## RuRh2Pd (R-3m), (11-20)-oriented surface, film thickness 5.4 Å
GGA-PBEsol results
work function: 4.82 eV

## SnTe5, (100) film, roughly 11 Å in thickness, outermost Te sites occupied by S
HSEsol+SOC results
work function: 5.97 eV

## Hf2InN (R3m), (11-20) surface, 4.8 Å film
r²SCAN results
work function: 3.68 eV

## CoAuCuSn3 (P-3m1), (10-10)-oriented surface, film thickness 7.0 Å
LDA results
work function: 4.44 eV

## Rh4Pt5Zn (P4/mmm), (110)-oriented surface, film thickness 5.8 Å
HSE06 results
work function: 5.28 eV

## RuAs3 (P-1), (001)-oriented surface, film thickness 19.3 Å
HLE16 results
work function: 5.83 eV

## IrRhNi2Al4 (R-3m), (11-20)-oriented surface, film thickness 8.3 Å
GGA-PBEsol results
work function: 4.93 eV

## V5Mo2 (C2/m), (100) surface, 4.5 Å film
GGA-PBEsol results
work function: 3.72 eV

## VO (P4/nmm), (001)-oriented surface, film thickness 17.9 Å
r²SCAN results
work function: 2.59 eV

## half-Heusler TiIrAs, (110)-oriented surface, film thickness 6.2 Å
GGA-PBEsol results
work function: 4.23 eV

## PdAg3 (P6_3/mmc), (0001)-oriented surface, film thickness 11.6 Å
r²SCAN+D3(BJ) results
remark: doubtful
work function: 4.57 eV

## IrSbAs (P2_1/c), (010)-oriented surface, film thickness 9.5 Å
r²SCAN+D3(BJ)-ATM results
work function: 4.88 eV

## alpha-VIr (Cmmm), (100)-oriented surface, film thickness 8.6 Å
HSE12s results
work function: 4.69 eV

## Nb4NiP (P4/mcc), (101) surface, 5.8 Å film
r²SCAN results
work function: 3.99 eV

## SrCu, (11-20) film, about 8 Å thick, with Li for the outermost Cu
r²SCAN results
work function: 2.94 eV

## PdAu2Sn6, (100) film, about 10 Å thick (on the ordered crystal's own axes), with Ge for the outermost Sn
HSE06 results
work function: 4.59 eV

## ordered Ba0.5Ca0.5F (R-3m), (10-10)-oriented surface, film thickness 6.3 Å
HSE06 results
work function: 2.41 eV

## ScPtAl (Pnma), (001)-oriented surface, film thickness 3.8 Å
GGA-PBEsol results
work function: 3.22 eV

## W2Al (P-3m1), (11-20)-oriented surface, film thickness 8.9 Å
GGA-PBEsol results
work function: 4.94 eV

## Hf5N4 (I4/m), (001) surface, 9.1 Å film
r²SCAN+SOC results
work function: 2.83 eV

## DyAl3, (111) film, about 7 Å thick, with Li for the outermost Dy
r²SCAN results
work function: 4.00 eV

## Ti2Cr2C3N (R-3m), (11-20)-oriented surface, film thickness 7.3 Å
GGA-PBEsol results
work function: 4.34 eV

## Y3Cu4Zn2 (C2/m), (010) surface, 8.5 Å film
GGA-PBEsol results
work function: 3.66 eV

## Au5Cu3 (P4/mmm), (110)-oriented surface, film thickness 10.0 Å
HSE06 results
work function: 4.73 eV